Simulation summary

As2Se3 in C2/m, ultrathin sheet, 3 ML by PET-OMAD-S+D3(BJ) (machine-learned potential) → cleavage energy 0.84 J/m²
tin copper oxide SnCuO2 in P4mm, ultrathin sheet, number of layers: 1 by r²SCAN+D3(BJ)-ATM → cleavage energy 0.26 J/m²